At the DFT (r2SCAN) level, MnPt₂ (I4₁/amd, #141) shows a net spin moment of 0.00 μ_B/atom.
According to r²SCAN+U, scaled to measurement, MgZn₄Se₅ (P3m1, #156) has a r²SCAN+U emission energy E_em of Mn²⁺ of 2.25 eV.
According to r²SCAN+rVV10, EuGeBr (P-3m1) (remark: the magnetic order is undecided) has a site magnetic moment (max.) of 6.80 μ_B, a saturation magnetic polarisation J_s of 0.95 T, an absolute spin polarisation at the Fermi level of 85 % and an energy by which FM order is favored over the best competing order of 0.0 meV per magnetic atom.
At the DFT (PBEsol) level, the (1 1 1̄) facet of Zr₈CO₃ (C2/m, #12) shows a surface formation energy of 1.77 J/m².
At the DFT (r2SCAN) level, the (0 1 2) facet of Sc₂PdGe (P2₁/m, #11) shows a surface formation energy of 1.21 J/m².
According to the study of a defect (r²SCAN+rVV10, against HSE06's band edges), Sn on Se's site in Cd3BeSe4 (P-43m) has a mid-gap defect formation energy in the most favourable chemical-potential limit of 2.17 eV.
According to DFT (r2SCAN), AlAsO3 (R-3) has a volume of 13.1 A^3/atom.
At the r²SCAN+rVV10 level, the (210) surface of BaCu2Te2 (Pnma) shows an ionisation energy of 4.12 eV.
According to r²SCAN+rVV10, ScZrNi₂Sn₂ (R3m, #160) has a net spin moment of 0.00 μ_B/atom.
According to DFT (r2SCAN), the (1 0 1) facet of PuSi (Pnma, #62) has a surface formation energy of 1.30 J/m².
According to DFT (r2SCAN), SrCaTi₂O₆ (Cmcm, #63) has a formation energy of -3.45 eV/atom.
At the DFT (r2SCAN) level, the (112̄0) facet of Ni2In-type Zr₂Al shows a surface formation energy of 1.79 J/m².